Calculated properties

| compound | symmetry | system | functional | remark | result |
|---|---|---|---|---|---|
| Sn diffusion along the Σ11 (113)[1-10] symmetric tilt grain boundary in fcc Rh | - | - | RPBE | the same calculation in r2SCAN missed its lab check | ΔE for moving the solute from its most stable bulk Rh site to the segregation site (negative = downhill) -0.27 eV |
| O on N's site beside O on N's site in free-standing monolayer h-BN | - | - | rev-vdW-DF2 | depends on the cell's size; not checked against measurements | E<sub>b</sub> (positive = bound) for neutral defects 2.04 eV |
| free-standing wurtzite (P6_3mc) AlN(0001) slab with 7 cation layers | - | 2×2 slab, 3 OH⁻ on the positive face and 3 H⁺ on the negative face, 1 Lu on the Al sublattice per 33 Å² cell, in the outermost cation layer next to the OH⁻-covered face | r2SCAN+rVV10 | not checked against measurements; includes a lasting rearrangement of the host | solution energy (taking up rock-salt LuN and giving off wurtzite AlN) -0.992 eV per Lu |
| amorphous In-Ga-Zn oxide (In:Ga:Zn = 1:3:6) | - | O atom (bonded to 2 Ga and 1 Zn; 3.78 Å from the defect) at an O vacancy (charge +2; the missing O was bonded to 2 Ga and 1 Zn; nearest metals Ga at 2.0 Å, Zn at 2.5 Å, Zn at 3.1 Å, Ga at 3.2 Å and Zn at 3.4 Å) | HSE06 on r2SCAN geometries | such values missed their lab check; a learned potential made the glass; includes a lasting rearrangement of the glass | C_Q(¹⁷O) 3.69 MHz |
| amorphous multicomponent oxide with In, Ga and Zn cations in a mole ratio of 3:1:1 | - | O atom (bonded to 3 In and 1 Ga; to 2 In and 1 Ga without the defect; 3.15 Å from the defect) at interstitial H (charge -1; as a hydroxyl; nearest metals Zn at 2.3 Å, In at 2.4 Å, In at 2.5 Å, In at 3.0 Å and In at 3.2 Å) | HSE06 on r2SCAN geometries | such values missed their lab check; a learned potential made the glass; it may ionize in a larger cell; metals trap two of the electrons, and in HSE06 such forms are almost never as stable as charge +1 | C_Q(¹⁷O) 2.81 MHz |
| A-La<sub>2</sub>O<sub>3</sub> | - | N<sub>O</sub>-N<sub>O</sub> associate, q = -1, S = 1/2, at the O site with 6 La neighbors (avg. 2.73 Å) and the O site with 4 La neighbors (avg. 2.39 Å), approximately Cs symmetry | DD-PBE0 on HSE06 geometries | this charge is never the stable one | combined contribution of all lanthanum atoms to the net spin magnetisation 0.04 electrons; combined contribution of all nitrogen atoms to the net spin magnetisation 0.91 electrons; combined contribution of all oxygen atoms to the net spin magnetisation 0.05 electrons |
| the gas-phase dissociative electron attachment e⁻ + TaF5(PH3) → TaF4(PH3) + F⁻ | - | - | CCSD(T)//ωB97X-D3(BJ) | not checked against measurements | 0 K thermochemical limit for the reaction 2.88 eV |
| amorphous multicomponent oxide with In, Ga and Zn cations in a mole ratio of 1:4:1 | - | O atom (bonded to 3 Ga; 2.84 Å from the defect) at an O vacancy holding two H (charge +2; as one H on metal and a hydroxyl; the missing O was bonded to 1 In, 1 Ga and 2 Zn; nearest metals Zn at 1.9 Å, Zn at 2.0 Å, Ga at 2.2 Å, In at 2.4 Å and Ga at 3.5 Å) | r2SCAN meta-GGA | not checked against measurements; a learned potential made the glass; the structure isn't a minimum in HSE06; without the cell's charged background, about 0.2 eV higher per unit of positive charge; with the core hole its sign may differ | initial-state O 1s core-level shift (CLS) from the mean O binding energy in the defect-free film 0.18 eV; O 1s BE shift (initial state only, same atom, defective minus pristine) 0.01 eV |
| ScAl | Pm-3m | - | PBEsol on rescaled r2SCAN geometries | not checked against measurements | bulk ballistic conductance per unit area along [011] at 300 K 0.381 ×10¹⁵ S/m² |
| pristine Ta(110) surface | - | reaction F* + H* → HF (ligand's removal by adsorbed hydrogen; following HF → F* + H*), cell cross-section 1.23 nm² parallel to the surface | r2SCAN+rVV10 | - | d(H–F) at the TS (bond formed) 1.07 Å; TS bond length r(H–Ta), shortest of 3 bonds broken in the reaction 2.24 Å; TS bond length r(H–Ta), longest of 3 bonds broken in the reaction 2.79 Å; TS bond length r(F–Ta), shortest of 3 bonds broken in the reaction 3.50 Å; TS bond length r(F–Ta), longest of 3 bonds broken in the reaction 5.50 Å; lower bound on the magnitude of the imaginary frequency at the transition state 384 1/cm |
| SiCl<sub>2</sub>* dissociation into SiCl* and Cl* on Si-terminated Mo<sub>3</sub>Si(110) with 14.8 preadsorbed N atoms per nm² | - | 1.35 nm² of surface per periodic cell | r2SCAN+rVV10//rev-vdW-DF2 | the same calculation in rev-vdW-DF2 missed its lab check on clean surfaces' barriers; the layer has a lower arrangement that the search missed; the surface itself rearranges; may include a further rebuilding of the surface | ΔE<sub>a</sub>,app (covered − clean), with gas-phase reference states 0.07 eV |
| clean NiO(100) surface | - | reaction Ni* + 2 Htfac(g) → Ni vacancy holding 2 H + Ni(tfac)2(g) (tfac = trifluoroacetylacetonate) at a top Ni atom (originally bonded to 5 O), simulation cell with a 1.38 nm² cross-section parallel to the surface | ωB97M-V//r2SCAN+rVV10 | r2SCAN+rVV10 missed its lab check on which materials etch; another spin state is close in energy | overall reaction energy per removed atom 0.28 eV |
| hydroxylated (-111) surface of monoclinic ZrO<sub>2</sub> with 4.5 bridging OH groups per nm² | - | C atom (in C4H12HfN2; bonded to 3 H and N; one of 4 alike) of the adsorbed product of the step O-H* + O-Hf(NMe2)3* → (O)2Hf(NMe2)2* + HNMe2 (earlier: Hf(NMe2)4 binds at O-H and loses NMe2 as HNMe2), surface coverage 0.75 nm⁻² | r2SCAN on r2SCAN+rVV10 geometries | the product may have lower forms | ground-state q<sub>Bader</sub>(C) 0.37 e; Bader charge on C in the core-hole state, including the charge of the hole -0.74 e; Bader electrons gained by the adsorbate upon core-hole creation (overestimates the charge transfer) 0.16; range of initial-state C 1s core-level shifts among like atoms (max − min) 0.37 eV |
| α-NbO2 | I41/a | interstitial Si | r2SCAN meta-GGA | this charge state isn't settled | shortest Si–O bond length, q = +4 1.69 Å |
| TiSi<sub>2</sub>O<sub>6</sub> in the amorphous state | - | reaction Si-O + H2O → Si-OH + H-O of one molecule with one Si-O bond, at a representative 1.61 Å Si–O bond, attacked Si coordinated by 4 O, leaving O by 1 Si and 1 Ti, Si–O–Ti angle 139° | r2SCAN+rVV10 | a learned potential made the glass; other bonds change too; the attacked bond doesn't fully break; a higher saddle may lie on the way; counted from a lower form of the glass | zero-point correction to E<sub>TS</sub>, with the free gas and the empty glass as reference 0.10 eV |
| corundum (Al<sub>2</sub>O<sub>3</sub>) | - | N<sub>O</sub>-Ge<sub>Al</sub> associate, charge -1, spin 1/2, about C1 symmetry, nucleus: O with 3 Al at 1.82 to 1.98 Å and 1 Ge at 1.98 Å, 1.98 Å from the atom with the most spin, mean of 2 alike | r2SCAN on HSE06 geometries | this charge is never the stable one; in a test radical the isotropic part was over 25% off the all-electron value | ¹⁷O Fermi contact term -134 MHz; A<sub>dip</sub>(¹⁷O) (A∥ = A<sub>iso</sub> + 2A_dip) -16.4 MHz |
| gas-phase ligand exchange Ti(N(CH3)2)3Cp + AlCl3 → Ti(N(CH3)2)2CpCl + Al(N(CH3)2)Cl2 | - | - | PBE0-D3(BJ)//ωB97X-D3(BJ) | not checked against measurements; the saddle lies below the separated products | ΔH‡(298 K) relative to separated reactants on the singlet surface -129.0 kJ mol⁻¹ |
| cassiterite (SnO<sub>2</sub>) | - | point defect Mg<sub>Sn</sub>, total magnetic moment 1 μB for q = -1 and 0 μB for q = -2 | DD-r2SCAN + one-dimensional multiphonon theory with HSE06 coupling | the carrier changes its orbital on the way; other routes probably dominate; such values missed their lab check badly, and real capture can be far faster | direct MPE electron capture cross section at 300 K (initial charge -1) 2.9e-22 cm² |
| vacant O site near the interface of SiO<sub>2</sub> on 4H-SiC (0001) and (000-1) | - | 5.2 Å into the amorphous SiO2 from interface 1, the Si face, (0001), of 4H-SiC against SiO2, total charge +1, reaction: Si-H-Si → Si-Si + H on a nearby anion | r2SCAN + transition-state theory with a kT/h prefactor | one path at one site in one model; the products have a lower arrangement; not checked against measurements | decadic logarithm of the ZPVE-corrected rate constant of the reverse reaction in s⁻¹ at 125 °C -2.7; decadic logarithm of the ZPVE-corrected rate constant of the reverse reaction in s⁻¹ at 400 °C 3.9 |
| interstitial H in amorphous In-Ga-Zn-O with an In:Ga:Zn atomic ratio of 1:2:1 | - | number of atoms: 171, sample index: 3 | HSE06 hybrid DFT | a learned potential made the glass; the activation energy is too high, to judge by measurements | long-range diffusion barrier relative to the most stable site, q = +1 1.28 eV |
| α-cristobalite SiO2(101) with 4.9 single silanols per nm² | - | reaction Si-O-H* + Zr(NMe2)4 → Si-O-Zr(NMe2)3* + HNMe2 (next cycle's ligand exchange; following O-H* + SiCl4 → O-SiCl3* + HCl and then O-SiCl3* + H2O → O-SiCl2(OH)* + HCl and then O-SiCl2(OH)* + H2O → O-SiCl(OH)2* + HCl and then O-SiCl(OH)2* + H2O → O-Si(OH)3* + HCl; the grafted Si is bonded to one O of the surface), 1.63 nm² cell | RPBE//r2SCAN+rVV10 | r2SCAN+rVV10 missed its lab check on barriers; no saddle was found; the barrier from the intact adsorbed state is unknown | largest energy rise from any state to any later state along the reaction coordinate, including product desorption 0.00 eV |
| reaction Ru(PhEt)(chd)* → Ru(cyclo[CH2CHCHCHCHCH])(PhEt)* + H* on Ru(10-15) precovered with 5.9 NH per nm² | - | 1.69 nm² cell, PhEt: ethylbenzene, chd: 1,3-cyclohexadiene | rev-vdW-DF2 | this method missed its lab check on clean surfaces' barriers; the barrier may be far too high, as the path may not begin at the reactant's lowest pose; the layer rearranges into a higher form than its reference, and a lower one may exist; the search may have missed a lower arrangement of the layer; the barrier may be too low, as DFT didn't follow the whole path; the clean surface was searched harder than the layer | ΔE<sub>a</sub>,app (covered − clean), with gas-phase reference states 2.98 eV |
| bare W(110) substrate | - | ordered monolayer of the amine C6H7N (R-NH2 → RNH2*, R = phenyl), 3.54 molecules/nm², 1 per cell | rev-vdW-DF2 | this kind of calculation missed its lab check; a ring has leant over, and binds through its carbons | z<sub>max</sub>(molecules) − z<sub>max</sub>(uncoated surface), excluding H atoms 4.1 Å |
| TiO<sub>2</sub> in the anatase structure with 1 Ti vacancy accompanying 2 Ti-site W per 16 formula units | - | space group C2, fully optimized lattice, most stable atomic arrangement found, axes referred to ideal anatase with a ≤ b | DFT (PBEsol) | the same calculation in PBEsol on the r2SCAN+rVV10 structure missed its lab check | optical relative permittivity parallel to a 6.51; high-frequency relative permittivity ε<sub>∞</sub> in the b direction 6.51; clamped-ion dielectric constant in the c direction 5.91 |